compound & space group & case & functional & average volume per atom [Å³ per atom] \\
\hline
CsVBr6 & C2/m & - & r²SCAN & 36.1 \\
LuBaO$_{6}$I & P312 & +2% equibiaxial strain in (0001) & HSE & 16.9 \\